Computed values

1. Ge dangling bond with three Ge back-bonds in the near-interface region of Ge(111) covered by GeO2, d_int = 0.8 Å (in Ge, from interface #2): DFT-HSE06 (remark: one site in one model; this method failed its lab check on Si and SiC) effective correlation energy U (charge 0) 0.36 eV
2. a Si vacancy near the interface of HfO2/SiO2 on Si(110), 0.8 Å into the Si from interface 1, the upper (110) face of Si against SiO2, at a site bonded to 1 O + 3 Si: HISS (remark: one site in one model; includes a wider rearrangement of the stack; the same calculation in HSE06 missed its lab check) effective correlation energy U (charge +1) 0.12 eV
3. V_Si near the interface of SiO2 on polar 4H-SiC surfaces (interface model 4), C-coordinated site (CN = 4) in 4H-SiC, d = 1.3 Å from interface 2, (000-1) C face in contact with SiO2: TASK (remark: one site in one model; the defect moves or rebonds away from this site; the same calculation in HSE06 missed its lab check) effective correlation energy U (charge -2) 0.26 eV, effective correlation energy U (charge -3) 0.55 eV